{"compound": "Ba2V3O9", "space_group": "P21", "method": "r2SCAN+rVV10", "ρ [g/cm3]": 4.67, "energy above the lowest-energy combination of other phases [meV atom⁻¹]": 1, "cohesive energy (E_coh) [eV atom⁻¹]": 6.21}
{"compound": "CsSrI3 (cesium strontium iodide)", "space_group": "Cmcm", "method": "PBE", "computed minimum direct energy gap [eV]": 3.84}
{"compound": "double perovskite Ba2O6ScTa", "space_group": "Fm-3m", "method": "DD-r2SCANH with spin-orbit coupling", "minimum direct energy gap less the fundamental gap with the dielectric-dependent hybrid DD-r²SCANH [eV]": 0.00}
{"compound": "O7Si2Sr3", "space_group": "I4/mmm", "method": "PBE", "ΔE_f [eV atom⁻¹]": -2.74}